Simulation summary

| formula | space group | system | functional | result |
|---|---|---|---|---|
| orthorhombic Mo5Pt3 intermetallic | #65 | fixed Nb5Pt3 cell | r2SCAN meta-GGA | mean NN distance 2.760 Å; d_avg (Mo site to first-shell neighbours) 2.861 Å |
| Zr2TaSiC4 | P3m1 | +3% biaxial strain in the (11-20) plane, other dimensions held | r2SCAN meta-GGA | mean NN distance 2.077 Å; d_min(C–first shell) 2.001 Å; largest C–ligand distance in the first coordination shell 2.254 Å |
| trigonal CaLi2As2 (calcium lithium arsenide) | #164 | fixed CaCu2As2 cell | r2SCAN meta-GGA | mean NN distance 2.561 Å; average of the 4 shortest interatomic distances from the Li site 2.480 Å |
| orthorhombic Cd2ThS4 (cadmium thorium sulfide) | #65 | fixed Ca2ThS4 cell | r2SCAN meta-GGA | mean NN distance 2.831 Å; average of the 6 shortest interatomic distances from the Cd site 2.889 Å |